Computed values

the gas-phase dissociative ionization e⁻ + Ni(CO)3(CNMe) → Ni(CO)3 + CNMe⁺ + 2 e⁻, CNMe: methyl isocyanide by r²SCAN-D4//ωB97X-D3(BJ) (remark: not checked against measurements) → thermochemical threshold energy at 0 K 12.58 eV
gas-phase ion-pair formation e⁻ + ZrEtCl2 → ZrCl2⁻ + C2H5⁺ + e⁻ by PBE0-D3(BJ)//ωB97X-D3(BJ) (remark: not checked against measurements) → thermochemical threshold energy at 0 K 9.84 eV
the gas-phase ion-pair formation e⁻ + IrF(CO)3 → IrF(CO)2⁻ + CO⁺ + e⁻ by r²SCAN-D4//ωB97X-D3(BJ) (remark: not checked against measurements) → thermochemical threshold energy at 0 K 13.39 eV
gas-phase ion-pair formation e⁻ + InH(NEtMe) → In(NEtMe)⁺ + H⁻ + e⁻ by B2GP-PLYP-D3(BJ)//ωB97X-D3(BJ) (remark: not checked against measurements) → thermochemical threshold energy at 0 K 7.23 eV
gas-phase dissociative electron attachment e⁻ + BiPh2 → BiPh⁻ + Ph by ωB97M-V//ωB97X-D3(BJ) (remark: not checked against measurements) → thermochemical threshold energy at 0 K 0.91 eV
the gas-phase dissociative ionization e⁻ + SeCl(NH2) → Se(NH2) + Cl⁺ + 2 e⁻ by ωB97M-V//ωB97X-D3(BJ) (remark: not checked against measurements) → thermochemical threshold energy at 0 K 15.54 eV
gas-phase dissociative ionization e⁻ + SiH3Me → SiH2Me⁺ + H + 2 e⁻ by PBE0-D3(BJ)//ωB97X-D3(BJ) (remark: not checked against measurements) → thermochemical threshold energy at 0 K 11.16 eV
gas-phase dissociative electron attachment e⁻ + SnMe2(OH)2 → SnMe(OH)2 + CH3⁻ by CCSD(T)//ωB97X-D3(BJ) (remark: not checked against measurements) → thermochemical threshold energy at 0 K 2.90 eV